Relaxed structures from a DFT study of Al(CH3)2 adsorbed on Al-terminated θ-CuAl2(001) precovered with 9.6 Cl per nm²

They can include metastable forms and reference structures, such as a clean host or a free molecule. Learned potentials proposed many of the starting structures, and made any amorphous part.

A slab (Al65C2Cl14Cu24H6), relaxed in rev-vdW-DF2 with the first 48 atoms held:
111
Lattice="12.0884 0 0 0 12.0884 0 0 0 27.5" pbc="T T F"
Al 3.979 0.957 6
Al 10.023 0.957 6
Al 0.957 2.065 6
Al 7.001 2.065 6
Al 5.088 3.979 6
Al 11.132 3.979 6
Al 2.065 5.088 6
Al 8.11 5.088 6
Al 3.979 7.001 6
Al 10.023 7.001 6
Al 0.957 8.11 6
Al 7.001 8.11 6
Al 5.088 10.023 6
Al 11.132 10.023 6
Al 2.065 11.132 6
Al 8.11 11.132 6
Cu 0 0 7.218
Cu 6.044 0 7.218
Cu 3.022 3.022 7.218
Cu 9.066 3.022 7.218
Cu 0 6.044 7.218
Cu 6.044 6.044 7.218
Cu 3.022 9.066 7.218
Cu 9.066 9.066 7.218
Al 2.065 0.957 8.435
Al 8.11 0.957 8.435
Al 5.088 2.065 8.435
Al 11.132 2.065 8.435
Al 0.957 3.979 8.435
Al 7.001 3.979 8.435
Al 3.979 5.088 8.435
Al 10.023 5.088 8.435
Al 2.065 7.001 8.435
Al 8.11 7.001 8.435
Al 5.088 8.11 8.435
Al 11.132 8.11 8.435
Al 0.957 10.023 8.435
Al 7.001 10.023 8.435
Al 3.979 11.132 8.435
Al 10.023 11.132 8.435
Cu 0 0 9.653
Cu 6.044 0 9.653
Cu 3.022 3.022 9.653
Cu 9.066 3.022 9.653
Cu 0 6.044 9.653
Cu 6.044 6.044 9.653
Cu 3.022 9.066 9.653
Cu 9.066 9.066 9.653
Al 11.24 3.898 10.671
Al 5.048 9.997 10.713
Al 1.01 2.013 10.822
Al 5.079 3.979 10.843
Al 2.083 5.088 10.824
Al 3.974 6.966 10.766
Al 9.993 6.994 10.8
Al 7.017 8.078 10.77
Al 0.91 8.178 10.79
Al 2.112 11.149 10.778
Al 10.007 0.946 10.942
Al 3.934 0.981 10.861
Al 7.027 2.018 10.946
Al 8.105 5.108 10.886
Al 11.097 10.074 10.924
Al 8.109 11.172 10.894
Cu 0.077 6.128 12.003
Cu 3.037 9.008 12.015
Cu 9.089 3.093 12.129
Cu 5.834 12.041 12.128
Cu 2.993 3.078 12.162
Cu 6.02 6.062 12.158
Cu 9.007 9.087 12.248
Cu 0.022 0.023 12.272
Al 10.232 5.069 12.938
Al 6.604 9.815 12.872
Al 11.274 2.326 13.099
Al 2.146 6.944 13.057
Al 5.06 2.122 13.18
Al 6.886 4.006 13.16
Al 10.914 7.866 13.271
Al 1.402 10.294 13.257
Al 1.029 4.279 13.427
Al 4.061 5.015 13.421
Al 1.693 1.511 13.531
Al 7.563 7.409 13.528
Al 4.728 7.906 13.476
Al 10.129 11.011 13.452
Al 8.773 2.367 14.385
Al 5.16 11.482 14.466
Cl 8.126 0.279 14.551
Cl 0.596 8.54 14.705
Cl 10.127 6.232 14.892
Cl 2.972 10.937 14.918
Cl 5.021 1.42 15.439
Cl 1.157 5.124 15.439
Cl 10.639 2.251 15.525
Cl 7.629 3.845 15.541
Cl 4.473 4.585 15.502
Cl 10.587 10.685 15.549
Cl 1.705 1.683 15.671
Cl 7.316 7.389 15.667
Cl 3.919 7.836 15.706
Cl 6.037 10.538 16.375
Al 4.622 9.064 17.564
H 2.12 9.688 17.732
H 3.118 11.129 17.987
C 3.054 10.049 18.192
H 5.748 6.919 18.396
H 6.87 8.278 18.566
C 5.815 7.984 18.666
H 2.955 9.925 19.282
H 5.537 8.08 19.727

A slab (Al65C2Cl14Cu24H6), relaxed in rev-vdW-DF2 with the first 48 atoms held:
111
Lattice="12.0884 0 0 0 12.0884 0 0 0 27.5" pbc="T T F"
Al 3.979 0.957 6
Al 10.023 0.957 6
Al 0.957 2.065 6
Al 7.001 2.065 6
Al 5.088 3.979 6
Al 11.132 3.979 6
Al 2.065 5.088 6
Al 8.11 5.088 6
Al 3.979 7.001 6
Al 10.023 7.001 6
Al 0.957 8.11 6
Al 7.001 8.11 6
Al 5.088 10.023 6
Al 11.132 10.023 6
Al 2.065 11.132 6
Al 8.11 11.132 6
Cu 0 0 7.218
Cu 6.044 0 7.218
Cu 3.022 3.022 7.218
Cu 9.066 3.022 7.218
Cu 0 6.044 7.218
Cu 6.044 6.044 7.218
Cu 3.022 9.066 7.218
Cu 9.066 9.066 7.218
Al 2.065 0.957 8.435
Al 8.11 0.957 8.435
Al 5.088 2.065 8.435
Al 11.132 2.065 8.435
Al 0.957 3.979 8.435
Al 7.001 3.979 8.435
Al 3.979 5.088 8.435
Al 10.023 5.088 8.435
Al 2.065 7.001 8.435
Al 8.11 7.001 8.435
Al 5.088 8.11 8.435
Al 11.132 8.11 8.435
Al 0.957 10.023 8.435
Al 7.001 10.023 8.435
Al 3.979 11.132 8.435
Al 10.023 11.132 8.435
Cu 0 0 9.653
Cu 6.044 0 9.653
Cu 3.022 3.022 9.653
Cu 9.066 3.022 9.653
Cu 0 6.044 9.653
Cu 6.044 6.044 9.653
Cu 3.022 9.066 9.653
Cu 9.066 9.066 9.653
Al 11.235 3.866 10.638
Al 5.097 3.895 10.711
Al 1.015 8.147 10.719
Al 3.927 0.928 10.797
Al 1.02 2.019 10.837
Al 3.964 7.001 10.819
Al 5.135 10.007 10.784
Al 11.029 10.149 10.812
Al 8.098 11.161 10.843
Al 10.035 0.931 10.91
Al 7.047 1.998 10.882
Al 2.101 5.099 10.876
Al 8.142 5.091 10.893
Al 10.05 7.036 10.899
Al 6.973 8.072 10.851
Al 2.051 11.095 10.87
Cu 5.952 0.003 11.997
Cu 5.941 5.889 12.104
Cu 3.165 9.1 12.083
Cu 0.085 0.032 12.153
Cu 2.978 2.942 12.157
Cu 9.073 2.973 12.161
Cu 0.201 6.251 12.195
Cu 8.891 9.077 12.283
Al 10.272 5.034 12.868
Al 11.58 8.548 12.858
Al 11.303 2.234 13.106
Al 6.877 3.793 13.082
Al 0.998 4.1 13.233
Al 4.994 1.834 13.329
Al 7.797 7.048 13.287
Al 4.089 11.106 13.267
Al 4.301 4.524 13.423
Al 2.011 0.985 13.462
Al 4.595 7.577 13.467
Al 7.293 10.786 13.487
Al 1.482 10.351 13.635
Al 8.713 2.205 14.441
Al 9.777 9.534 14.512
Al 0.846 6.867 14.579
Cl 9.407 6.059 14.71
Cl 10.819 11.439 14.679
Cl 5.533 10.139 14.888
Cl 6.337 7.214 15.079
Cl 7.855 0.28 15.191
Cl 2.989 7.536 15.167
Cl 4.755 1.258 15.415
Cl 7.38 3.638 15.496
Cl 0.974 4.779 15.483
Cl 10.547 2.44 15.606
Cl 4.223 4.565 15.567
Cl 1.55 1.354 15.695
Cl 12 7.838 16.278
Cl 8.791 9.145 16.36
Al 1.496 11.163 16.447
H 4.094 11.172 16.902
H 3.373 9.583 17.273
C 3.202 10.67 17.29
H 11.406 0.01 17.488
H 11.346 10.325 17.528
C 12.012 11.192 17.628
H 3.079 10.967 18.347
H 0.316 11.193 18.66

A slab (Al65C2Cl14Cu24H6), relaxed in rev-vdW-DF2 with the first 48 atoms held:
111
Lattice="12.0884 0 0 0 12.0884 0 0 0 27.5" pbc="T T F"
Al 3.979 0.957 6
Al 10.023 0.957 6
Al 0.957 2.065 6
Al 7.001 2.065 6
Al 5.088 3.979 6
Al 11.132 3.979 6
Al 2.065 5.088 6
Al 8.11 5.088 6
Al 3.979 7.001 6
Al 10.023 7.001 6
Al 0.957 8.11 6
Al 7.001 8.11 6
Al 5.088 10.023 6
Al 11.132 10.023 6
Al 2.065 11.132 6
Al 8.11 11.132 6
Cu 0 0 7.218
Cu 6.044 0 7.218
Cu 3.022 3.022 7.218
Cu 9.066 3.022 7.218
Cu 0 6.044 7.218
Cu 6.044 6.044 7.218
Cu 3.022 9.066 7.218
Cu 9.066 9.066 7.218
Al 2.065 0.957 8.435
Al 8.11 0.957 8.435
Al 5.088 2.065 8.435
Al 11.132 2.065 8.435
Al 0.957 3.979 8.435
Al 7.001 3.979 8.435
Al 3.979 5.088 8.435
Al 10.023 5.088 8.435
Al 2.065 7.001 8.435
Al 8.11 7.001 8.435
Al 5.088 8.11 8.435
Al 11.132 8.11 8.435
Al 0.957 10.023 8.435
Al 7.001 10.023 8.435
Al 3.979 11.132 8.435
Al 10.023 11.132 8.435
Cu 0 0 9.653
Cu 6.044 0 9.653
Cu 3.022 3.022 9.653
Cu 9.066 3.022 9.653
Cu 0 6.044 9.653
Cu 6.044 6.044 9.653
Cu 3.022 9.066 9.653
Cu 9.066 9.066 9.653
Al 3.971 0.96 10.801
Al 1.003 2.022 10.838
Al 5.124 3.947 10.77
Al 3.943 6.988 10.785
Al 5.153 9.955 10.784
Al 11.168 9.991 10.767
Al 2.068 11.151 10.757
Al 8.131 11.164 10.781
Al 10.04 0.924 10.882
Al 7.038 2.003 10.924
Al 11.179 3.935 10.858
Al 2.105 5.069 10.877
Al 8.133 5.087 10.881
Al 10.019 6.97 10.899
Al 1.024 8.079 10.899
Al 7.054 8.059 10.923
Cu 3.075 9.156 12.033
Cu 5.991 12.02 12.002
Cu 9.103 2.924 12.151
Cu 3.093 2.991 12.156
Cu 0.109 6.014 12.151
Cu 6.009 6.019 12.201
Cu 9.106 9.101 12.203
Cu 0.022 12.04 12.152
Al 10.047 5.065 13.145
Al 3.894 11.273 13.057
Al 11.261 2.034 13.181
Al 1.008 3.843 13.177
Al 7.047 3.885 13.204
Al 11.313 8.121 13.165
Al 5.116 1.865 13.288
Al 8.086 7.027 13.315
Al 4.736 7.851 13.253
Al 7.272 10.392 13.27
Al 1.973 1.04 13.393
Al 1.241 10.151 13.355
Al 4.478 4.53 13.514
Al 10.588 10.65 13.499
Al 8.626 1.834 14.275
Al 1.172 6.46 14.286
Cl 5.67 9.435 14.729
Cl 3.168 7.304 14.957
Cl 7.801 11.933 14.983
Cl 4.791 0.978 15.284
Cl 10.263 4.84 15.274
Cl 10.538 1.612 15.398
Cl 1.403 4.561 15.413
Cl 7.901 7.233 15.452
Cl 11.872 7.603 15.545
Cl 7.496 3.217 15.559
Cl 1.956 10.191 15.645
Cl 10.517 10.449 15.641
Cl 1.613 1.445 15.688
Cl 4.63 4.553 15.661
Al 1.842 11.84 17.277
H 4.372 11.3 17.548
H 11.391 0.08 17.761
C 3.599 11.819 18.132
H 3.963 0.751 18.327
C 0.188 11.822 18.308
H 12.061 10.803 18.671
H 3.51 11.31 19.106
H 0.315 0.373 19.198

A slab (Al65C2Cl14Cu24H6), relaxed in rev-vdW-DF2 with the first 48 atoms held:
111
Lattice="12.0884 0 0 0 12.0884 0 0 0 27.5" pbc="T T F"
Al 3.979 0.957 6
Al 10.023 0.957 6
Al 0.957 2.065 6
Al 7.001 2.065 6
Al 5.088 3.979 6
Al 11.132 3.979 6
Al 2.065 5.088 6
Al 8.11 5.088 6
Al 3.979 7.001 6
Al 10.023 7.001 6
Al 0.957 8.11 6
Al 7.001 8.11 6
Al 5.088 10.023 6
Al 11.132 10.023 6
Al 2.065 11.132 6
Al 8.11 11.132 6
Cu 0 0 7.218
Cu 6.044 0 7.218
Cu 3.022 3.022 7.218
Cu 9.066 3.022 7.218
Cu 0 6.044 7.218
Cu 6.044 6.044 7.218
Cu 3.022 9.066 7.218
Cu 9.066 9.066 7.218
Al 2.065 0.957 8.435
Al 8.11 0.957 8.435
Al 5.088 2.065 8.435
Al 11.132 2.065 8.435
Al 0.957 3.979 8.435
Al 7.001 3.979 8.435
Al 3.979 5.088 8.435
Al 10.023 5.088 8.435
Al 2.065 7.001 8.435
Al 8.11 7.001 8.435
Al 5.088 8.11 8.435
Al 11.132 8.11 8.435
Al 0.957 10.023 8.435
Al 7.001 10.023 8.435
Al 3.979 11.132 8.435
Al 10.023 11.132 8.435
Cu 0 0 9.653
Cu 6.044 0 9.653
Cu 3.022 3.022 9.653
Cu 9.066 3.022 9.653
Cu 0 6.044 9.653
Cu 6.044 6.044 9.653
Cu 3.022 9.066 9.653
Cu 9.066 9.066 9.653
Al 6.896 2.119 10.661
Al 11.232 3.849 10.72
Al 11.219 10.006 10.716
Al 3.949 0.911 10.768
Al 5.015 4.038 10.836
Al 3.947 6.966 10.804
Al 5.176 9.902 10.786
Al 2.061 11.126 10.818
Al 8.127 11.142 10.848
Al 10.043 0.916 10.906
Al 1.027 1.98 10.905
Al 2.075 5.054 10.919
Al 8.086 5.12 10.882
Al 10.013 7.006 10.902
Al 1.022 8.051 10.871
Al 7.139 7.992 11.077
Cu 9.027 2.932 12.046
Cu 3.046 9.081 11.988
Cu 6.006 11.948 12.041
Cu 0.027 5.995 12.148
Cu 9.248 9.211 12.107
Cu 3.025 2.934 12.19
Cu 0.045 12.075 12.156
Cu 5.975 6.012 12.421
Al 10.01 4.962 12.916
Al 7.913 1.012 13.034
Al 6.877 3.627 12.983
Al 11.353 8.224 13.071
Al 3.905 11.073 13.081
Al 0.827 3.758 13.155
Al 2.022 0.944 13.422
Al 4.943 1.607 13.404
Al 10.984 1.977 13.396
Al 4.487 7.775 13.362
Al 1.251 10.056 13.406
Al 7.324 10.129 13.412
Al 10.625 10.77 13.523
Al 4.408 4.339 13.604
Al 0.932 6.404 14.344
Al 7.149 6.619 14.484
Cl 5.311 9.562 14.743
Cl 7.915 11.842 14.945
Cl 9.086 5.371 14.956
Cl 3.005 7.012 15.049
Cl 8.255 8.534 15.034
Cl 10.199 2.092 15.413
Cl 2.097 10.202 15.425
Cl 1.493 1.393 15.469
Cl 0.797 4.513 15.477
Cl 11.628 7.623 15.531
Cl 4.889 0.835 15.64
Cl 10.834 10.812 15.655
Cl 4.01 4.065 15.84
H 7.517 3.123 16.144
Cl 6.198 6.403 16.395
Al 5.213 2.553 17.159
C 7.116 2.946 17.154
H 7.681 2.096 17.573
H 7.351 3.835 17.759
H 2.994 1.973 18.302
C 4.004 2.237 18.651
H 4.368 1.413 19.284
H 3.919 3.129 19.292

A slab (Al64Cl14Cu24), relaxed in rev-vdW-DF2 with the first 48 atoms held:
102
Lattice="12.0884 0 0 0 12.0884 0 0 0 27.5" pbc="T T F"
Al 3.979 0.957 6
Al 10.023 0.957 6
Al 0.957 2.065 6
Al 7.001 2.065 6
Al 5.088 3.979 6
Al 11.132 3.979 6
Al 2.065 5.088 6
Al 8.11 5.088 6
Al 3.979 7.001 6
Al 10.023 7.001 6
Al 0.957 8.11 6
Al 7.001 8.11 6
Al 5.088 10.023 6
Al 11.132 10.023 6
Al 2.065 11.132 6
Al 8.11 11.132 6
Cu 0 0 7.218
Cu 6.044 0 7.218
Cu 3.022 3.022 7.218
Cu 9.066 3.022 7.218
Cu 0 6.044 7.218
Cu 6.044 6.044 7.218
Cu 3.022 9.066 7.218
Cu 9.066 9.066 7.218
Al 2.065 0.957 8.435
Al 8.11 0.957 8.435
Al 5.088 2.065 8.435
Al 11.132 2.065 8.435
Al 0.957 3.979 8.435
Al 7.001 3.979 8.435
Al 3.979 5.088 8.435
Al 10.023 5.088 8.435
Al 2.065 7.001 8.435
Al 8.11 7.001 8.435
Al 5.088 8.11 8.435
Al 11.132 8.11 8.435
Al 0.957 10.023 8.435
Al 7.001 10.023 8.435
Al 3.979 11.132 8.435
Al 10.023 11.132 8.435
Cu 0 0 9.653
Cu 6.044 0 9.653
Cu 3.022 3.022 9.653
Cu 9.066 3.022 9.653
Cu 0 6.044 9.653
Cu 6.044 6.044 9.653
Cu 3.022 9.066 9.653
Cu 9.066 9.066 9.653
Al 11.242 3.9 10.648
Al 5.137 3.932 10.743
Al 0.877 8.213 10.745
Al 3.931 0.961 10.85
Al 1.019 2.03 10.821
Al 2.099 5.109 10.825
Al 3.974 6.969 10.826
Al 10.012 7.006 10.789
Al 7 8.095 10.768
Al 5.018 9.989 10.782
Al 2.108 11.144 10.755
Al 10.008 0.952 10.94
Al 8.136 5.13 10.862
Al 11.07 10.114 10.949
Al 8.11 11.181 10.883
Al 7.07 1.974 10.96
Cu 0.15 6.227 12.022
Cu 2.926 8.957 12.013
Cu 3.038 3.074 12.137
Cu 9.125 3.121 12.124
Cu 6.038 6.041 12.132
Cu 5.816 12.015 12.142
Cu 0.025 0.056 12.278
Cu 9.015 9.117 12.261
Al 10.31 5.084 12.919
Al 6.705 9.875 12.919
Al 11.296 2.341 13.083
Al 6.964 3.976 13.107
Al 5.11 2.08 13.161
Al 1.046 4.246 13.244
Al 10.858 7.877 13.266
Al 4.85 8.009 13.255
Al 1.464 10.411 13.275
Al 4.354 4.736 13.408
Al 1.727 1.528 13.523
Al 1.93 7.22 13.537
Al 7.553 7.42 13.525
Al 10.122 11.071 13.479
Al 8.848 2.409 14.399
Cl 8.175 0.332 14.495
Al 5.119 11.518 14.494
Cl 0.474 8.653 14.802
Cl 10.138 6.21 14.898
Cl 2.899 11.01 15.006
Cl 1.362 5.433 15.158
Cl 3.662 7.709 15.174
Cl 5.057 1.452 15.441
Cl 10.699 2.322 15.549
Cl 7.633 3.832 15.523
Cl 4.474 4.613 15.548
Cl 1.771 1.911 15.642
Cl 7.206 7.248 15.637
Cl 10.608 10.818 15.582
Cl 6.047 10.352 16.033
